First-principles data

Crystal & Theory & Result \\
\hline
PdGa contact on O-terminated diamond(001) & r2SCAN meta-GGA & interface energy -1.51 J/m² \\
ZrB12 on AlN(000-1) & r2SCAN meta-GGA & interface energy 1.70 J/m² \\
In0.0625Al0.9375P/GaAs0.5625P0.4375 on In0.0625Al0.9375P(001) & HSE06 with spin–orbit coupling & electron barrier from the first layer into the second 0.572 eV; hole barrier from the first layer into the second -0.922 eV; calculated first layer's gap 2.228 eV; calculated second layer's gap 1.877 eV \\
Rh2Si contact on c-BN(110) & r2SCAN meta-GGA & interface energy 3.80 J/m² \\